Computed values

Os7B3 (P63mc)
functional: DFT (r2SCAN)
magnetic moment per atom: 0.0 Bohr magnetons per atom

AgCu2PSe4 (I-42m)
functional: hybrid DFT (HSE06)
magnetic moment per atom: 0.0 Bohr magnetons per atom